First-principles data

* Ni4P3 (P4/mmm, no. 123), ISPIN = 1: r2SCAN+rVV10 ΔEf -0.45 eV atom⁻¹
* HfCrSn2 (Immm, no. 71): DFT (r2SCAN) ΔEf -0.12 eV atom⁻¹